* Fe2PtNi9 (P4/mmm): PET-OMat-S (machine-learned potential) C44 124.4 GPa
* GaSi₁₁ (Cm): PET-MAD-S 1.6 (machine-learned potential) incompressibility 88 GPa
* Al6Sb5Bi (P-4m2): PBE arithmetic mean of the Voigt and Reuss shear moduli 27.91 GPa, E_Hill 70.03 GPa, C11 89.86 GPa, C12 18.58 GPa, C13 34.39 GPa
* RuPd₂NiGe₂ (P4̄m2), ε_biax = +1% in the (001) plane: r2SCAN average volume per atom 14.5 Å³ per atom
* K₂Hg₃Ge₂Se₈ (C2): PBE calculated bandgap energy 1.02 eV
* rock-salt HfN (Fm-3m): PBE incompressibility 270 GPa [experiment: bulk modulus = 260 GPa]
* ScVPSb (P6₃mc), shear strain of +2.25% between the [0001] and [112̄0] directions: PBE strain-induced change in total energy 2.752 meV/atom, shear stress τ 2.090 GPa
* ZnSnAs₂ (I4̄2d), at the lattice parameters of ZnGeAs₂: PBEsol arithmetic mean of the Voigt and Reuss shear moduli 33.07 GPa, E_Hill 89.36 GPa, C11 128.1 GPa, C12 85.52 GPa, C13 86.91 GPa [experiment: unstrained ZnSnAs2 (I-42d): Young's modulus = 98 GPa]